Computed values

formula  space group  case  theory  remark  result
FeCoS2  P-4m2  -  vdW-DF-cx  -  density of states within about 0.4 eV of the Fermi level 0.563 states/eV per atom; highest zone-centre vibration of the computed cell 421.4 cm⁻¹
Hf3Ru2Pd  #123  -  SevenNet-l3i5 (machine-learned potential)  -  volume 17.7 Å³/atom
WMoIrPt  #47  -  HSE12  -  lowest optical phonon at the zone centre (negative if imaginary) 86.57 cm⁻¹
MgGeBi2  #122  -  r2SCAN meta-GGA  -  volume 34.3 Å³/atom
SnH4  C2/c  at 2 GPa  PET-OMat-S+D3(BJ) (machine-learned potential)  -  lowest optical phonon at the zone centre (negative if imaginary) 54.17 cm⁻¹
TiHfPtSe6  #149  -  PBEsol+DMFT  -  theoretical band gap 0.35 eV
FrNa2AsS4  #121  (100) in-plane biaxial strain of +0.75%  DFT (PBEsol)  without LO-TO splitting  top optical phonon 396 cm-1
Rb4SSe  #123  -  HSE06 hybrid DFT  -  theoretical band gap 2.79 eV
LaZrZn2Sb2  #164  -  r2SCAN+SOC  -  density of states within about 0.2 eV of the Fermi level 0.542 states/eV per atom
AlAsSiS  P3m1  -  MACE-MPA-0+D3(BJ) (machine-learned potential)  without LO-TO splitting  top optical phonon 491 cm-1
Hg2Te2Se3S  #8  +1.5% biaxial (001) strain at constant perpendicular cell length  PBEsol+D3(BJ)  -  theoretical smallest direct gap 0.438 eV
Li7Sb  #187  -  HSE06 hybrid DFT  -  theoretical band gap 0.00 eV
BaFeRhP2  I-4m2  +0.5% uniaxial strain along [001]  HSE06 hybrid DFT  -  density of states within about 0.2 eV of the Fermi level 0.252 states/eV per atom; energy relative to the unstrained cell 0.164 meV/atom; uniaxial stress, positive in tension 0.544 GPa
BaMnFeP2  #119  -  PET-OMat-S (machine-learned potential)  -  volume 18.5 Å³/atom
BaPtSn3  #107  -  LAK  -  density of states within about 0.2 eV of the Fermi level 0.334 states/eV per atom
MgAl3  #139  keeping the VAl3 lattice  r2SCAN+rVV10  -  density of states within about 0.2 eV of the Fermi level 0.327 states/eV per atom; mean Fermi velocity 13.25 10⁵ m/s
LaPtNiSn  #160  -  SCAN+rVV10  -  volume 21.1 Å³/atom
SrInClBr2  #11  (001) in-plane biaxial strain of +1.2%  DFT (PBEsol)  without LO-TO splitting  top optical phonon 181 cm-1
NiAu3  #139  -  r2SCAN meta-GGA  -  resistivity from phonons at 300 K (in the basal plane) 3.714 μΩ cm; resistivity from phonons at 300 K (along c) 3.005 μΩ cm; electron-phonon coupling constant λ 0.127; electrons' mean free path at 300 K 29.25 nm
Au2GaBS4  #82  -  r2SCAN meta-GGA  -  density 6.767 g/cm³; mean distance to the nearest neighbour 2.128 Å; lattice constant a 5.483 Å; lattice constant c 9.838 Å; mean distance from the Au site to its 4 nearest neighbours 2.510 Å
Ba3SrCa4Sb4  #38  -  r2SCAN meta-GGA  -  volume 37.1 Å³/atom
Al4NAs3  Pmm2  -  DFT-LDA  -  density of states within about 0.2 eV of the Fermi level 0.040 states/eV per atom
NbF2Cl2  #13  at p = 4.5 GPa  r2SCAN+rVV10  -  volume 17.0 Å³/atom
EuNiZnAl2  #107  -  DFT (PBEsol)  -  density 6.147 g/cm³; mean distance to the nearest neighbour 2.537 Å; lattice constant a 4.091 Å; lattice constant c 10.65 Å; mean distance from the Eu site to its 16 nearest neighbours 3.247 Å